First-principles data

r2SCAN predicts that a Ge dangling bond (backed by two Si and one Ge) with N in place of the Ge near the interface of SiO2 on relaxed Si0.5Ge0.5(001) (0.5 Å into the Si0.5Ge0.5 from interface 2) (remark: one site in one model; shallow levels aren't counted) has a lowest-energy charge state with the Fermi level at the Si0.5Ge0.5 valence band edge of 0.00 e and a thermodynamically stable charge state at EF = E_CBM in Si0.5Ge0.5 of -1 e.